Simulation summary

Task: estimate the r2SCAN molecular dynamics result for one impact of a neutral 25 eV Cl atom on bare (110) face of W (normally incident, aimed 0.87 Å from a top-layer W atom and 0.84 Å from one 2.1 Å deep, substrate temperature 0 K, depths relative to the highest substrate atom, negative above it) (remark: one trajectory, not a mean).
Answer: total kinetic energy of the slab atoms after 110.6 fs 3.36 eV and total kinetic energy of the slab atoms after 278.6 fs 3.85 eV

Task: estimate the r2SCAN molecular dynamics result for one impact of a neutral 14.3 eV Xe atom on bare (111) face of Pt (incident angle 45° (0° = normal), undeflected path 0.92 Å from one Pt and 1.05 Å from a second, both in the top layer, sample at 0 K, depths referenced to the topmost host atom, negative outward) (remark: one trajectory, not a mean).
Answer: total kinetic energy of the slab atoms after 289 fs 2.46 eV

Task: estimate the r2SCAN molecular dynamics result for one impact of a neutral 50 eV Ar atom on Si(100)-(2×1), with one Cl on each dimer atom (incident along the normal, aimed at a point 0.1 Å from the highest atom, which is Cl, on a line that passes 0.10 Å from Cl 1.9 Å above the top and 0.67 Å from Si at the top, slab at 0 K, depths below the host's highest atom, negative above it) (remark: one trajectory, not a mean).
Answer: total kinetic energy of the slab atoms after 0.8 fs 0.00 eV, total kinetic energy of the slab atoms after 5 fs 0.00 eV, total kinetic energy of the slab atoms after 9.2 fs 0.01 eV, total kinetic energy of the slab atoms after 13.5 fs 0.34 eV, total kinetic energy of the slab atoms after 18.8 fs 10.96 eV and total kinetic energy of the slab atoms after 20.1 fs 18.14 eV

Q: What does r2SCAN molecular dynamics give for one impact of a neutral 15 eV Ar atom on rearranged form of amorphous SiO2 with F (incident along the normal, aimed at a point 0.1 Å from the middle of the widest gap between the top atoms, on a line that passes 1.84 Å from F 0.5 Å below the top and 1.56 Å from O 1.2 Å below the top, slab at 0 K, depths below the host's highest atom, negative above it) (remark: the total energy wasn't well conserved; one trajectory, not a mean; a learned potential made the glass)?
A: The total kinetic energy of the slab atoms after 522.5 fs is 3.25 eV, the total kinetic energy of the slab atoms after 564.5 fs is 2.53 eV and the total kinetic energy of the slab atoms after 606.5 fs is 2.36 eV.

Q: What does r2SCAN molecular dynamics give for one impact of a neutral 25 eV Ar atom on monolayer of MoS2 (incident along the normal, on a line that passes 0.98 Å from S at the top and 1.12 Å from Mo 1.6 Å below the top, slab at 0 K, depths below the host's highest atom, negative above it) (remark: one trajectory, not a mean)?
A: The total kinetic energy of the slab atoms after 72 fs is 7.82 eV, the total kinetic energy of the slab atoms after 92.3 fs is 4.32 eV, the total kinetic energy of the slab atoms after 109.3 fs is 5.18 eV, the total kinetic energy of the slab atoms after 140 fs is 9.43 eV, the total kinetic energy of the slab atoms after 155.1 fs is 11.53 eV and the total kinetic energy of the slab atoms after 196 fs is 8.72 eV.

Q: What does r2SCAN molecular dynamics give for one impact of a neutral 48 eV Ar atom on graphite(0001) surface (target at 0 K, bombarded at normal incidence, line of incidence 0.08 and 1.36 Å from two C atoms in the top surface plane, depth zero at the highest host atom, negative on the vacuum side) (remark: one trajectory, not a mean)?
A: The total kinetic energy of the slab atoms after 38.5 fs is 10.71 eV, the total kinetic energy of the slab atoms after 80.7 fs is 18.27 eV, the total kinetic energy of the slab atoms after 93.7 fs is 14.76 eV, the total kinetic energy of the slab atoms after 105.2 fs is 14.29 eV, the total kinetic energy of the slab atoms after 125.3 fs is 14.36 eV and the total kinetic energy of the slab atoms after 135.3 fs is 17.98 eV.

Q: What does r2SCAN molecular dynamics give for one impact of a neutral 35 eV Ar atom on clean (-111) surface of monoclinic HfO2 (incident along the normal, aimed at a point 0.1 Å from the highest atom, which is O, on a line that passes 0.10 Å from O at the top and 1.82 Å from Hf 0.9 Å below the top, slab at 0 K, depths below the host's highest atom, negative above it) (remark: one trajectory, not a mean)?
A: The total kinetic energy of the slab atoms after 57.4 fs is 20.95 eV, the total kinetic energy of the slab atoms after 98 fs is 11.61 eV, the total kinetic energy of the slab atoms after 137.3 fs is 13.15 eV, the total kinetic energy of the slab atoms after 171 fs is 12.93 eV, the total kinetic energy of the slab atoms after 205.6 fs is 13.84 eV and the total kinetic energy of the slab atoms after 247.2 fs is 15.36 eV.

Q: What does r2SCAN molecular dynamics give for one impact of a neutral 15 eV Ar atom on bare (0001) face of Ru (normal incidence, aimed 0.1 Å from the center of the widest gap in the top layer, impact parameters 1.46 and 1.58 Å to two top-layer Ru atoms, slab temperature 0 K, depth measured from the topmost host atom (negative above it)) (remark: one trajectory, not a mean)?
A: The total kinetic energy of the slab atoms after 1.3 fs is 0.00 eV, the total kinetic energy of the slab atoms after 8.9 fs is 0.00 eV, the total kinetic energy of the slab atoms after 16.6 fs is 0.00 eV, the total kinetic energy of the slab atoms after 24.4 fs is 0.01 eV, the total kinetic energy of the slab atoms after 33.1 fs is 0.17 eV and the total kinetic energy of the slab atoms after 39.9 fs is 1.20 eV.